Calculated properties

HISS predicts that the Cu₅Al₄(110) surface (I4/mmm) (16.7 Å film) has a calculated band gap of 0.00 eV. HSE06 hybrid DFT gives MgHfN₂ (R3̄m) a calculated band gap of 2.22 eV. DFT (PBEsol) gives the V₄AuSiC₂(112̄0) surface (P6̄m2) (4.4 Å film) a calculated band gap of 0.00 eV. r2SCAN meta-GGA predicts that a (110) thin film of YScAuAg (about 10 Å thick, with Zn for the outermost Ag) has a calculated band gap of 0.00 eV. r2SCAN meta-GGA predicts that the Pt₂Zn₄AlSi(112̄0) surface (P6̄m2) (8.4 Å film) has a calculated band gap of 0.00 eV. HSEsol gives PbCl₂F (I4/mmm) a calculated band gap of 1.53 eV. HSE06 hybrid DFT predicts that B₃P₂As (P3m1) has a calculated band gap of 1.79 eV. HSEsol gives the (100) surface of Cs2PbCl2At2 (I4/mmm) (5.7 Å film) a calculated band gap of 3.66 eV. HSE06 hybrid DFT predicts that ordered In₀.₅Ga₀.₅As (R3̄m) has a calculated band gap of 0.00 eV. When In0.5Ga0.5As (alloy, F-43m) is measured, the band gap is 0.81 eV. HSE06 hybrid DFT predicts that the (001) surface of SnGe (P21) (15.1 Å film, hydrogen-capped) has a calculated band gap of 1.00 eV. HSE06 hybrid DFT gives the (110) surface of Nb4Mo3Cr (P4/mmm) (4.5 Å film) a calculated band gap of 0.00 eV. PBEsol+D3(BJ) gives Ag₂GeTe₃ (Cmc2₁) (remark: doubtful: the gap is so narrow that the bands may be crossed or inverted) a calculated band gap of 0.11 eV. When Ag2GeTe3 (phase not stated) is measured, the band gap is 0.25 eV (existence of the compound disputed). HSE12s gives the TaMo(100) surface (P4/nmm) (6.4 Å film) a calculated band gap of 0.00 eV. HSE06 hybrid DFT predicts that Pd₆Au₅In (Immm) has a calculated band gap of 0.00 eV. DFT (PBEsol) predicts that Y₃IrO (Cmcm) has a calculated band gap of 0.00 eV. HSE06 hybrid DFT gives the Au₂Cu(001) surface (I4/mmm) (5.5 Å film) a calculated band gap of 0.00 eV. DFT (PBEsol) gives the YSc₄N₅(100) surface (I4/m) (3.6 Å film) a calculated band gap of 1.00 eV. HSE12s gives the RuCoGa₂(110) surface (Fm3̄m) (4.1 Å film) a calculated band gap of 0.00 eV. HSE06 hybrid DFT predicts that Ta₂CN (P6̄m2) has a calculated band gap of 0.00 eV. HSE06 hybrid DFT predicts that the Co₂NiAl₄(112̄0) surface (R3m) (6.8 Å film) has a calculated band gap of 0.00 eV. vdW-DF2 predicts that TaW₂Al (Immm) has a calculated band gap of 0.00 eV. DFT-LDA gives the CdZn₂Se₃(112̄0) surface (P3m1) (4.1 Å film) a calculated band gap of 2.10 eV. HSE06 hybrid DFT predicts that the (100) surface of TiNi2Al5 (I4/mmm) (9.8 Å film) has a calculated band gap of 0.00 eV. DFT-LDA gives PdF₅ (C2/c) a calculated band gap of 0.00 eV. HISS+SOC predicts that the (10-11) surface of Ir2CuAl4 (R-3m) (10.8 Å film) has a calculated band gap of 0.00 eV. DFT (PBEsol) gives Ca₃MgAg₂ (P4/mmm) a calculated band gap of 0.00 eV. HSE06 hybrid DFT predicts that Cu₄Al₂InGaO₈ (C2/m) has a calculated band gap of 2.73 eV. HSE12s gives the VHfNbC₃(112̄0) surface (P3m1) (7.8 Å film) a calculated band gap of 0.00 eV. HSE06 hybrid DFT predicts that the Ca₄In₂O(001) surface (I4₁/amd) (20.5 Å film) has a calculated band gap of 0.00 eV. GAM predicts that MgY2Zn2Cd2 (C2/m) has a calculated band gap of 0.00 eV. HSE06 hybrid DFT gives the Cd₂SnSiP₄(100) surface (I4̄) (5.8 Å film) a calculated band gap of 1.43 eV. HSE06 hybrid DFT predicts that the EuTiO₃Cl(100) surface (C2/m) (9.3 Å film) (remark: doubtful) has a calculated band gap of 2.84 eV.